Crystal; Space group; Theory; Result
YZr2N3; P-3m1; DFT (r2SCAN); magnetic moment 0.00 μ_B/atom
CaLaAlSiO6; F-43m; DFT (r2SCAN); "density 5.44 g/cm³; energy relative to competing phases 93 meV per atom; E_coh 6.50 eV atom⁻¹"